ωB97M-V//r2SCAN+rVV10 run on β-Si3N4(0001) with 6.0 OH and 6.0 NH per nm², dicarbonyl(methylcyclopentadienyl)(nitrosyl)molybdenum adsorbed, 1.50 nm² cell (remark: not checked against measurements; the slab has a lower form) finished: molecular adsorption energy (negative if bound) = -0.89 eV
optB88-vdW//r2SCAN+rVV10 run on clean (0001) surface of ruthenium, (diethylamino)trimethylsilane adsorbed, 1.01 nm² cell (remark: not checked against measurements) finished: molecular adsorption energy (negative if bound) = -1.05 eV
r2SCAN+rVV10 run on α-cristobalite SiO2(101) surface with 4.9 Si-H groups per nm², aniline adsorbed, 1.63 nm² cell (remark: not checked against measurements) finished: molecular adsorption energy (negative if bound) = -0.46 eV
r2SCAN+rVV10 run on a-Al2O3 with a surface OH coverage of 7.2 per nm², 1,2-ethanedithiol adsorbed, 1.11 nm² cell (remark: not checked against measurements; one patch of a glass that a learned potential made; the slab has a lower form) finished: molecular adsorption energy (negative if bound) = -1.06 eV
ωB97M-V//r2SCAN+rVV10 run on a-HfO2 with a surface OH coverage of 6.7 per nm², tetrakis(ethylmethylamido)hafnium adsorbed on a full inhibitor layer of acetic acid (bound by AcOH + OH* → C2H3O2* + H2O; 6.7 per nm²), less one molecule per cell,, 1.19 nm² cell (remark: not checked against measurements; crowded by its periodic images; one patch of a glass that a learned potential made) finished: molecular adsorption energy (negative if bound) = -1.13 eV
r2SCAN+rVV10 run on bare W(110), MoOCl4 adsorbed on a full inhibitor layer of ethanol (bound by EtOH → C2H5O* + ½ H2; 6.7 per nm²), 1.48 nm² cell (remark: not checked against measurements; the adsorbed precursor is ionized, so this holds only at about one per cell) finished: molecular adsorption energy (negative if bound) = -2.40 eV
r2SCAN+rVV10 run on TiN (100), bare, WCl5 adsorbed on a full inhibitor layer of aniline (bound by aniline → C6H6N* + ½ H2; 4.5 per nm²), 1.78 nm² cell (remark: not checked against measurements; its electronic state is in doubt; the adsorbed precursor is ionized, so this holds only at about one per cell) finished: molecular adsorption energy (negative if bound) = -0.82 eV
r2SCAN+rVV10 run on a-InGaZnO4 with a surface OH coverage of 6.9 per nm², tetrakis(dimethylamido)hafnium adsorbed on a full inhibitor layer of butanethiol (bound by BuSH + OH* → C4H9S* + H2O; 5.2 per nm²), less one molecule per cell,, 1.16 nm² cell (remark: not checked against measurements; one patch of a glass that a learned potential made; the slab has a lower form) finished: molecular adsorption energy (negative if bound) = -0.66 eV
r2SCAN+rVV10 run on bare Cu(111), RuO4 adsorbed on a full inhibitor layer of methanesulfonic acid (bound by MeSO3H → CH3SO3* + ½ H2; 5.4 per nm²), 1.48 nm² cell (remark: not checked against measurements; the adsorbed precursor has a lower state, perhaps behind a barrier; the adsorbed precursor is ionized, so this holds only at about one per cell; the inhibitors move aside, over an unknown barrier; the reference layer relaxed to a lower form) finished: molecular adsorption energy (negative if bound) = -0.77 eV
rev-vdW-DF2//r2SCAN+rVV10 run on clean (110) surface of molybdenum, MoCl5 adsorbed on a full inhibitor layer of bis(dimethylamino)dimethylsilane (bound by SiMe2(NMe2)2 → SiC6H17N2* + ½ H2; 2.0 per nm²), 1.54 nm² cell (remark: not checked against measurements; the adsorbed precursor is ionized, so this holds only at about one per cell) finished: molecular adsorption energy (negative if bound) = -2.24 eV
rev-vdW-DF2//r2SCAN+rVV10 run on clean C54-TiSi2(001), MoCl5 adsorbed on a full inhibitor layer of acetic acid (bound by AcOH → C2H3O2* + H*; 3.2 per nm²), less one molecule per cell,, 1.57 nm² cell (remark: not checked against measurements; the slab has a lower form) finished: molecular adsorption energy (negative if bound) = -3.77 eV